Simulation summary

Calculations on the (100) surface of Rh4Ni5 [I4/mmm] (15.5 Å film) with HSE06 (remark: doubtful: the cells may be in different spin or electronic states, so their differences needn't come from the stated change) yield an electronic density of states near the Fermi level (within about 0.2 eV) of 0.320 states/eV per atom and a spin polarization near the Fermi level of -29.13 %.

Calculations on AsBa2GePd6 [R-3m, no. 166] with HSE06 yield an electronic density of states near the Fermi level (within about 0.2 eV) of 0.368 states/eV per atom.

With vdW-DF-cx, we obtain for B2CaIr2 [Fddd, no. 70] an electronic density of states near the Fermi level (within about 0.2 eV) of 0.168 states/eV per atom.

Calculations on the (0 0 1) face of Bi5Sn2Sr4 [P2/m, no. 10] (9.9-Å-thick slab) with MS0 yield an electronic density of states near the Fermi level (within about 0.2 eV) of 0.604 states/eV per atom.

Calculations on AuBiSr [F-43m, no. 216] with PBEsol yield an electronic density of states near the Fermi level (within about 0.2 eV) of 0.122 states/eV per atom.

With HISS, we obtain for Ge2MnPdSr [I-4m2, no. 119] an electronic density of states near the Fermi level (within about 0.2 eV) of 0.324 states/eV per atom, a spin polarization near the Fermi level of 18.69 % and a highest spin magnetic moment among all atomic sites of 4.194 Bohr magnetons.

With r2SCAN, we obtain for a thin film exposing the (110) face of NO2Zr5 (thickness ≈ 10 Å, indices referred to the ordered cell, C substituted for the outermost O) an electronic density of states near the Fermi level (within about 0.2 eV) of 0.521 states/eV per atom.

With HSE06, we obtain for a thin film exposing the (001) face of BaBi2Sn (thickness ≈ 9 Å, indices referred to the ordered cell, P substituted for the outermost Bi) (remark: doubtful: the cells may differ in a second way, such as a distortion that only some of them made, so their differences needn't come from the stated change) an electronic density of states near the Fermi level (within about 0.2 eV) of 0.494 states/eV per atom.